Calculated properties

With DFT (r2SCAN), we obtain for tetragonal La5ZnGa2 (I4/mcm, No. 140) a ρλ along the worst axis of 46.5 ×10⁻¹⁶ Ω m² and a charge-current spin polarization Pj of 9 %.

Calculations on orthorhombic Mg2VGa3 (Cmcm, No. 63) with DFT (r2SCAN) yield a ρλ along the worst axis of 46.0 ×10⁻¹⁶ Ω m².

With DFT (r2SCAN), we obtain for monoclinic PtAu2Zn8 (C2/m, No. 12) a ρλ along the worst axis of 13.1 ×10⁻¹⁶ Ω m².

Calculations on Zr4AgZn5 (P4/mmm) with DFT (r2SCAN) yield a ρλ along the worst axis of 72.0 ×10⁻¹⁶ Ω m².

With DFT (r2SCAN), we obtain for monoclinic La6Rh3C (P2_1/c, No. 14) a ρλ along the worst axis of 40.6 ×10⁻¹⁶ Ω m².

With DFT (r2SCAN), we obtain for tetragonal Zr2Ti5Ni2Al (P4/mbm, No. 127) a ρλ along the worst axis of 48.9 ×10⁻¹⁶ Ω m².

With DFT (r2SCAN), we obtain for tetragonal SrPt2GaGe (P4/nmm, No. 129) a ρλ along the worst axis of 37.3 ×10⁻¹⁶ Ω m².

With DFT (r2SCAN), we obtain for monoclinic La2IrPd (P2_1/m, No. 11) a ρλ along the worst axis of 20.2 ×10⁻¹⁶ Ω m².